Calculated properties

Calculations on a surface Ga atom (bonded to 3 As, and to O of the adsorbate; 0.4 Å below the adsorbate-free surface's top heavy atom) beside reacted H2O2 (split into OH (on As) and OH (on Ga)) on bare In0.5Ga0.5As(110) (coverage 0.69 per nm²) with r²SCAN+rVV10 (remark: the alloy is an ordered stand-in; other products may be lower) yield a shortest bond length Ga-As of 2.48 Å, a longest bond length Ga-As of 2.49 Å and a bond length Ga-O (to the adsorbate) of 1.87 Å.